{"compound": "the reaction Hf(cyclo[CCHCHCHCH])CpCl2* → HfCpCl2* + cyclo[CCHCHCHCH]* on Si-terminated HfSi(210) (axes b < c < a)", "method": "rev-vdW-DF2", "remark": "this method missed its lab check; an adsorbate's ring lies on the surface, and has nearly left its metal; no saddle was found on the path", "maximum energy along the proposed reaction path, relative to the adsorbed reactant [eV]": 0.62}
{"compound": "decomposition of surface-bound SiH2Cl2 to surface-bound SiH2Cl and chlorine adatom on Rh(100)", "method": "r²SCAN+rVV10//rev-vdW-DF2", "remark": "the same calculation in rev-vdW-DF2 missed its lab check; it probably has a faster way to split; no saddle was found on the path; a reactant or product has no intact minimum; further bonds break past the saddle", "maximum energy along the proposed reaction path, relative to the adsorbed reactant [eV]": 0.00, "highest energy on the proposed pathway, relative to the vapor-phase reactant [eV]": -0.87}